DFT results

Within r2SCAN meta-GGA, monoclinic Ti-Ta-Nb-Ru compound Ti₃TaNbRu₅ [Pm] is found to have a ρ_calc of 10.23 g/cm³, a ⟨dNN⟩ of 2.672 Å, a lattice constant a of 6.942 Å, a lattice parameter b of 3.103 Å, a c of 6.954 Å and a conventional-cell β of 90.16 degrees.
The (100) surface plane of tetragonal TiVO₄ (titanium vanadium oxide) [P4̄2₁m] (9.1 Å thick) was studied in vdW-DF-cx, where its calculated E_gap equals 0.0 eV.
Within PET-MAD-S 1.6 (machine-learned potential), SnGe2Te3 [Cm] is found to have an E_form of -0.1 eV per atom.
a (112̄0)-oriented rhombohedral dititanium nitride surface [R3̄m] (6.0 Å thick) was studied in DFT (PBEsol), where its density of states within about 0.2 eV of the Fermi energy equals 1.046 states/eV per atom.
A nanosheet of tetragonal aurous iodide [P4₂/ncm] (2L) was studied in HSEsol, where its electron affinity equals 3.2 eV.
Within DFT (PBEsol), the (110) surface of Ba2PtH6 [Cmce] (8.2 Å film) is found to have a distance between the top and bottom atomic planes of the slab of 7.271 Å and a shortest interatomic distance of 1.656 Å.
Sc substituting for Y in A-type Y2O3 [P-3m1] (1 in 18) was studied in DFT (PBE), where its lattice constant a equals 3.658 Å, its c equals 5.903 Å, its mean distance between the dopant and its 7 nearest neighbours equals 2.386 Å and its relative change in volume per atom equals -0.606 %.
a (101̄0)-oriented wurtzite cadmium(II) selenide surface (15.2 Å thick) was studied in r2SCAN meta-GGA (remark: doubtful: it includes the strain energy of another functional's geometry), where its surface energy σ equals 0.3 J/m2.
Within DFT (PBE), a (100)-oriented orthorhombic zirconium(IV) oxide surface [Pca2₁] (10.5 Å thick) (remark: doubtful: a label or description may not fit the structure that was computed) is found to have an ionization potential (IP) of 7.3 eV.
a (100)-oriented orthorhombic titanium monosilicide surface [Cmmm] (5.4 Å thick) was studied in DFT (PBEsol), where its vacuum work function equals 3.9 eV.
Within PBE+D3, Pb_In (site 1 of 5) in trigonal In₅AlAs₆ (indium aluminum arsenide) [P3m1] (on 1 of 15 sublattice sites) (remark: doubtful: it includes the strain energy of another functional's geometry) is found to have an energy of substitution of 1.1 eV.
Within PET-MAD-S 1.6 (machine-learned potential), monoclinic Al₄N₃F₃ [C2] is found to have a bulk elastic modulus of 129 GPa.
Within SCAN, a (110)-oriented rock-salt caesium iodide surface (5.4 Å thick) is found to have an ionization potential (IP) of 5.6 eV. Experimentally, CsI (Pm-3m) has an ionisation energy of 6.4 eV (photoemission threshold).
Within rev-vdW-DF2, a nanosheet of orthorhombic CrTaSe₄ (chromium tantalum selenide) [Pmn2₁] (1-layer) is found to have a vacuum work function of 5.3 eV.
a (112̄0)-oriented trigonal Fe-Co-Ni compound Fe₃Co₂Ni surface [P3̄m1] (8.0 Å thick) was studied in DFT (PBEsol) (remark: doubtful: it includes the strain energy of another functional's geometry), where its surface energy σ equals 2.7 J/m2.
Within HSE06@PBE, a nanosheet of hexagonal In₂SeS [P6₃mc] (2L) (remark: doubtful) is found to have an electron affinity of 4.3 eV.
Within DFT-LDA, Ge substituting for C (next to 6 Ta) in TiTa3Al2C2 [P3m1] (1 in 8) (remark: doubtful: it includes the strain energy of another functional's geometry) is found to have an energy of substitution of 5.3 eV.
Neutral V_Cl (site 4 of 6) in trigonal Li₅CuCl₆ (lithium copper chloride) [P3m1] (36 atoms per supercell, pure elements as reference) was studied in DFT (PBE), where its defect formation enthalpy ΔHf equals 4.2 eV.
SbAs7 [Pm] was studied in r2SCAN+D3(BJ) (remark: doubtful), where its density of states within about 0.4 eV of the Fermi energy equals 0.108 states/eV per atom.
Within DFT (PBEsol), cubic stannic sulfide [Fd3̄m] is found to have an E_form of -0.4 eV per atom. When SnS2 (P-3m1) is measured, the formation enthalpy is -167.4 kJ/mol (298 K).
Within DFT (PBEsol), a (112̄0)-oriented rhombohedral potassium lutetium tetrafluoride surface [R3̄m] (7.8 Å thick) is found to have an electron affinity of 1.3 eV.
orthorhombic SnSi₂Ge₃ [Pmn2₁] was studied in r2SCAN meta-GGA, where its calculated minimum direct band gap equals 0.245 eV.
Within MACE-MPA-0 (machine-learned potential), triclinic Ge₆Se₇S₅ [P1] (remark: doubtful: it relaxed to a cell whose proportions differ from the given one's by over 8%) is found to have a bulk elastic modulus of 11 GPa.
The (110) surface of SnSiO4 [C2221] (5.3 Å film) was studied in SevenNet-l3i5+D3(BJ) (machine-learned potential), where its surface energy σ equals 0.4 J/m2.
Bi_Sn in rhombohedral ZnSnSeTe [R3m] (on 1 of 7 sublattice sites) was studied in DFT (PBE), where its density of states within about 0.4 eV of the Fermi energy equals 0.258 states/eV per atom.
Within DFT (PBEsol), a (110)-oriented rock-salt zirconium(III) nitride surface [Fm3̄m] (8.0 Å thick) is found to have a density of states within about 0.2 eV of the Fermi energy of 0.527 states/eV per atom.
Within r2SCAN+D3(BJ), a (010)-oriented orthorhombic GeSiO₄ surface [Cmmm] (15.3 Å thick) is found to have an electron affinity of 4.9 eV.
IrCoNiAl3 [P4mm] was studied in DFT (PBEsol), where its bulk elastic modulus equals 200 GPa.
C_N (site 2 of 2) in hexagonal boron nitride [P6̄m2] (7.14% C-doped) was studied in rev-vdW-DF2, where its lattice constant a equals 2.525 Å, its c equals 6.456 Å, its mean distance between the dopant and its 3 nearest neighbours equals 1.511 Å and its relative change in volume per atom equals 0.834 %.
a (100)-oriented MnP-type palladium monosilicide surface (5.6 Å thick) was studied in DFT (PBE), where its surface energy σ equals 1.5 J/m2.
A nanosheet of CdI2-type hafnium(IV) selenide (4L) was studied in PBE+D3(BJ), where its electron affinity equals 5.1 eV.
InGaSe2 [P4/mmm] was studied in DFT (PBEsol), where its lattice constant a equals 3.994 Å and its c equals 5.626 Å.